rocksalt YC | DFT-r2SCAN | bulk modulus 130 GPa
rhombohedral Lu₂Y [#166] | DFT-r2SCAN (remark: the magnetic order is undecided) | magnetic moment 0.52 μB/atom
HfZn2Ga [P4/mmm] | r2SCAN+rVV10 | magnetic moment 0.00 μB/atom
SmLuO3 [Pnma] | r2SCAN+rVV10 (remark: 4f moments left out) | magnetic moment 0.00 μB/atom
rhombohedral Sr₂FePdO₆ [#148] | r2SCAN+U | magnetic moment 0.00 μB/atom
monoclinic YSb₃S₆ [#11] | r2SCAN+rVV10 | theoretical band gap 1.06 eV
tetragonal CuZn₂AlTe₄ [#121] | strained cells' stresses (r2SCAN+rVV10) | longitudinal modulus, as AMSET was given it 90 GPa
Mg2CdZnS4 [I-42m], (102) surface | r2SCAN+rVV10 | surface energy 0.70 J/m2
rocksalt BaTe [#225] | Boltzmann equation in r2SCAN+rVV10 | share of the lattice thermal conductivity that is tunnelling between modes at 300 K by the Boltzmann equation in r2SCAN 0.48 % | ratio of the best direction's lattice thermal conductivity to the worst's at 300 K by the Boltzmann equation in r2SCAN 1.00 | lattice thermal conductivity in its worst direction at 300 K by the Boltzmann equation in r2SCAN 9.78 W/(m K) | mean width of the phonons, as a share of their frequency, at 300 K by the Boltzmann equation in r2SCAN 0.86 % | mean lattice thermal conductivity in r2SCAN with dispersion forces at 300 K 9.78 W/(m K)
tetragonal Mg₂TiO₄ | DFT-r2SCAN | share of the positive part of the expansion at 300 K that modes with a negative Grüneisen parameter cancel, by r2SCAN 0.00 % | mean linear thermal expansion at 300 K in the full quasi-harmonic approximation by r2SCAN 7.9 10⁻⁶/K | mismatch between 5 × 10⁻⁶/K and the mean linear thermal expansion from 300 to 1000 K by r2SCAN 4.61 10⁻⁶/K [measured: Mg2TiO4 (Fd-3m): linear thermal expansion coefficient = 10.97 10⁻⁶/K (298 to 1273 K)]
tetragonal Ag₂ZnGeTe₄ [#82] | r2SCAN+rVV10 | volume 30.0 Å³/atom
SrNi2F6 [P-31m] | r2SCAN+U | bulk modulus 79 GPa
Li2BaMnV2O8 [P-3] | r2SCAN+U (remark: the magnetic order is undecided) | magnetic moment 0.00 μB/atom
tetragonal Cs₂ZnSnTe₄ [#121] | DFT-r2SCAN | electronic permittivity by r2SCAN 6.28
Be2GeSiN4 [I-4] | DFT-r2SCAN | density 4.13 g/cm³ | energy above competing phases 7 meV/atom | cohesive energy 5.47 eV/atom
monoclinic Sr₂MgGe₂N₂ [#11] | DFT-r2SCAN | density 4.39 g/cm³ | energy above competing phases 187 meV/atom | cohesive energy 3.85 eV/atom | states at Fermi level 0.13 per eV per atom
tetragonal Pd₅SnSe₂ [#139] | DFT-r2SCAN | magnetic moment 0.00 μB/atom
chalcopyrite ZnSiAs₂ | strained cells' levels (r2SCAN, without spin-orbit coupling) | electrons' deformation potential 2.7 eV
tetragonal La₂Zr₂O₅Se₂ [#139] | r2SCAN with independent particles and HSE06's gap, at 589 nm | birefringence at 589 nm, if that lies below the direct gap 0.032 | refractive index at 589 nm, if that lies below the direct gap 2.39
cubic HgCd₃Se₄ [#215] | AMSET without the carriers' screening of phonons (r2SCAN's bands fitted to HSE06's, with spin-orbit coupling) | share of polar phonons in the pure crystal's scattering of electrons at 600 K 97 % | ratio of the best axis's peak power factor with electrons at 600 K by AMSET to the worst axis's at that doping 1.0 | peak power factor with electrons at 600 K by AMSET along the best axis 3.2 μW/(cm K²) | conductivity with 10¹⁹ electrons per cm³ at 600 K by AMSET 230 S/cm | mobility with 10¹⁹ electrons per cm³ at 600 K by AMSET 144 cm²/(V s)
triclinic NiCoV₄O₁₂ [#1] | r2SCAN+U, with HSE06's ε∞ | largest longitudinal piezoelectric voltage coefficient 3.9 mV m/N | largest coupling of a longitudinal thickness vibration 0.0 % | largest coupling of a shear thickness vibration 0.0 % | largest harvesting figure e31,f²/ε 0.0 GPa
orthorhombic Cd₂ZnSe₂S (100) [#36] | r2SCAN+rVV10 | ionization potential 6.11 eV
cubic ScBe₁₃ [#226] | DFT-r2SCAN | volume 9.0 Å³/atom
tetragonal Mg₂SnSiP₄ [#82] | r2SCAN's bands fitted to HSE06's (with spin-orbit coupling) | band gap of the bands used, in HSE06 with spin-orbit coupling 2.33 eV